First-principles data

We ran r2SCAN+rVV10 on the reaction Si-N + HF → Si-F + H-N of one molecule with one Si-N bond in hydrogenated amorphous silicon carbonitride (a-SiCN:H, 39 at.% H, Si36N22C28H54 cell) (at one 1.76 Å bond picked for a low transition state, with the attacked Si bonded to 1 H, 1 N and 2 C, and the leaving N to 3 Si at angles of 106° and 117° to the bond, at the transition state) (remark: the glass is a bond-switching model; the highest of 2 saddles) and found that its Bader charge of the attacked Si is 2.81 e, its Bader charge of the leaving N is -2.08 e, its Bader charge of the molecule's F is -0.84 e and its Bader charge of the transferred H is 0.52 e.
When the reaction Si-CH3 + NH3 → Si-NH2 + CH4 of one molecule with one Si-CH3 bond in porous organosilicate glass (SiCOH) with a CH3:Si ratio of 2:3 (Si27C18O45H54 model) (at one 1.84 Å bond picked as typical, with the attacked Si bonded to 3 O and 1 C, and the leaving C to 3 H and 1 Si at angles of 111°, 111° and 112° to the bond, with the molecule beside it, before it reacts) is calculated with r2SCAN+rVV10 (remark: the glass is a bond-switching model), the Bader charge of the attacked Si is 3.16 e, the Bader charge of the leaving C is -0.76 e, the Bader charge of the molecule's N is -1.18 e and the Bader charge of the transferred H is 0.42 e.